Calculated properties

compound	system	theory	remark	result
a-Ta₂O₅ (4.7 OH/nm²)	reaction HfCp2Me2 → Hf(C5H5)2Me* + Me* (HfCp2Me2 = bis(cyclopentadienyl)dimethylhafnium), 1.27 nm² cell, gas at 10 Pa	transition-state theory on ωB97M-V//r2SCAN+rVV10	r2SCAN+rVV10 missed its lab check on sticking probabilities; one patch of a glass that a learned potential made; the product can fall back, so it assumes a further step that takes 1 s; the slab has a lower form; with estimated vibrations	log10 of the site-normalised net rate (s⁻¹) at 150 °C, parallel reactions not considered 2.8; log10 of the site-normalised net rate (s⁻¹) at 250 °C, parallel reactions not considered 0.7; log10 of the site-normalised net rate (s⁻¹) at 350 °C, parallel reactions not considered -1.8; log10 of the site-normalised net rate (s⁻¹) at 450 °C, parallel reactions not considered -3.7
a-SiO₂ (4.1 OH/nm²)	reaction O-H* + MoO2Cl2 → O-MoO2Cl* + HCl at a full inhibitor layer of HCOOH (bound by HCOOH + OH* → CHO2* + H2O; 4.1 per nm²), less one molecule per cell,, 1.45 nm² cell, gas at 10 Pa	transition-state theory on optB88-vdW//r2SCAN+rVV10	not checked against measurements; one patch of a glass that a learned potential made; the slab has a lower form; with estimated vibrations	log10 of the site-normalised net rate (s⁻¹) at 250 °C, parallel reactions not considered -3.4; log10 of the site-normalised net rate (s⁻¹) at 400 °C, parallel reactions not considered -2.8; log10 of the site-normalised net rate (s⁻¹) at 550 °C, parallel reactions not considered -2.4